DFT results

With DFT-LDA, we obtain for AgSbSe3 (C2/m) (remark: doubtful: it includes the strain energy of another functional's geometry) a formation energy of -0.1 eV/atom.